Computed values

* Al4BeTe7 (P2_1, No. 4): HSEsol computed energy band gap 1.98 eV